First-principles data

| crystal | symmetry | system | functional | result |
|---|---|---|---|---|
| Zn3Hg2Te5 | No. 8 | Li incorporated on the Hg sublattice (site 1 of 2), 1 out of 6 | r²SCAN | lattice constant a 7.617 Å; cell length b 4.399 Å; c lattice constant 18.48 Å; average distance from the impurity site to the 4 nearest atoms 2.670 Å; atomic volume change ΔΩ/Ω_0 -1.792 % |
| Zn18Mg3S9PTe11 | No. 8 | - | optPBE-vdW | computed widest gap in the density of states around E_F 1.093 eV; computed energy gap between occupied and unoccupied states 0.000 eV |